{"formula": "Nb-Ru-Mo compound Nb3Ru2Mo3", "sg": "Immm", "xc": "PBEsol", "lowest optical-branch frequency at the BZ center (negative for an imaginary mode) [cm^-1]": 59.50}
{"formula": "magnesium copper palladium germanide Mg4CuPdGe2", "sg": "P-6m2", "case": "under uniaxial strain of -1% in the [1-100] direction", "xc": "PBEsol", "cell volume per atom [A^3/atom]": 17.5}
{"formula": "bismuth indium selenide Bi3InSe6", "sg": "R-3m", "case": "R-3m configuration, 0% heteroatomic pairs", "xc": "r²SCAN+D3(BJ)", "cell volume per atom [A^3/atom]": 28.1}
{"formula": "spinel CuRh2S4", "sg": "Fd-3m", "xc": "PBEsol", "enthalpy of formation [eV atom⁻¹]": -0.52}
{"formula": "C4H5N3O2", "sg": "P1", "case": "under uniaxial strain of +1.5% in the [100] direction", "xc": "DSH", "computed bandgap energy [eV]": 5.10}
{"formula": "silver gold aluminum oxide AgAuAl2O4", "sg": "P-6m2", "xc": "PBEsol", "harmonic average of the effective mass of holes over crystal directions [m₀]": 0.443}
{"formula": "SnGeO4", "sg": "Cmmm", "case": "-1.2% biaxial strain in the (100) plane", "xc": "TPSS", "cell volume per atom [A^3/atom]": 10.7}
{"formula": "LaAuSeSO8", "sg": "P3m1", "xc": "G0W0+BSE", "remark": "doubtful", "binding energy Eb of the lowest-energy direct exciton [eV]": 1.568}
{"formula": "francium palladium fluoride Fr2PdF5", "sg": "P4/mmm", "xc": "PET-MAD-S 1.6 (machine-learned potential)", "cell volume per atom [A^3/atom]": 22.0}
{"formula": "cadmium tin oxide CdSnO3", "sg": "R-3c", "case": "biaxial ε∥ = -1%, (0001) plane", "xc": "r²SCAN", "lattice parameter a [angstrom]": 5.515, "c lattice constant [angstrom]": 13.98, "mass density [g/cc]": 7.553, "⟨dNN⟩ [angstrom]": 2.080, "minimum first-shell distance around Sn [angstrom]": 2.057, "longest center-to-vertex distance in the Sn coordination polyhedron [angstrom]": 2.057, "experiment": "unstrained CdSnO3 (perovskite type, Pnma): density = 7.615 g/cm³ (X-ray cell volume)"}
{"formula": "barium strontium molybdenum oxide Ba2SrMoO6", "sg": "Fm-3m", "xc": "PBEsol", "elastic stiffness coefficient c11 [GPa]": 241.8, "elastic stiffness coefficient c12 [GPa]": 51.57, "elastic stiffness coefficient c44 [GPa]": 10.37}
{"formula": "VMnCo4Ga2", "sg": "R3m", "case": "R3m order with 75% unlike pairs", "xc": "PET-OMat-S (machine-learned potential)", "bulk modulus [GPa]": 175}